DFT-r2SCAN gives the N–Y complex (Nᵢ–Y(Al)) in wurtzite AlN (P6₃mc, hexagonal) (charge -1) (remark: such values missed their lab check, which had only other elements) an initial-state Al 2p BE shift vs. pristine bulk (one atom, 2.4 Å from defect center) of -0.86 eV, an initial-state Al 2p BE shift vs. pristine bulk (one atom, 2.5 Å from defect center) of -1.02 eV, an initial-state Al 2p BE shift vs. pristine bulk (one atom, 3.0 Å from defect center) of -1.04 eV, an initial-state Al 2p BE shift vs. pristine bulk (one atom, 3.5 Å from defect center) of -0.33 eV and an initial-state Al 2p BE shift vs. pristine bulk (one atom, 3.8 Å from defect center) of -0.41 eV.